{"compound": "Ag3Au3Sn2", "space_group": "Pm", "method": "PBEsol", "mean distance from the Au site to its 12 nearest neighbours [Å]": 2.957}
{"compound": "Au2CuSn", "space_group": "P2_1/m", "method": "PBEsol", "mean distance from the Au site to its 12 nearest neighbours [Å]": 2.931}
{"compound": "Au7In3", "space_group": "C2", "method": "PBE", "mean distance from the Au site to its 12 nearest neighbours [Å]": 3.021}
{"compound": "Ag3CuAu2Sn2", "space_group": "Pm", "method": "PBEsol", "mean distance from the Au site to its 12 nearest neighbours [Å]": 2.915}